DFT results

r²SCAN run on single oxygen vacancy near the interface between (100)-oriented orthorhombic HfO2 and the amorphous SiO2 beneath it, 0.3 Å into the orthorhombic HfO2 from interface 1 (remark: one site in one model; the same calculation in HSE06 missed its lab check) finished: transition level above valence band of orthorhombic HfO2 (+2/0) = 2.94 eV, transition level above valence band of orthorhombic HfO2 (0/-1) = 4.18 eV, transition level above valence band of orthorhombic HfO2 (-1/-2) = 4.34 eV
r²SCAN run on single oxygen vacancy near the interface between (100)-oriented orthorhombic HfO2 and the amorphous Al2O3 beneath it, 4.2 Å into the amorphous Al2O3 from interface 1, at a site bonded to 3 Al (remark: one site in one model; not converged with the cell's size; a lower structure may be missing; the same calculation in HSE06 missed its lab check) finished: transition level above valence band of orthorhombic HfO2 (+2/0) = 3.03 eV